{"formula": "Sr2CaPd2Pt7", "sg": "R-3m", "xc": "DFT (r2SCAN)", "Sr 4d PDOS at EF (states/eV/Sr atom)": 0.12, "Ca 3d PDOS at EF (states/eV/Ca atom)": 0.11, "Pd 4d PDOS at EF (states/eV/Pd atom)": 0.54, "Pt 5d PDOS at EF (states/eV/Pt atom)": 0.62}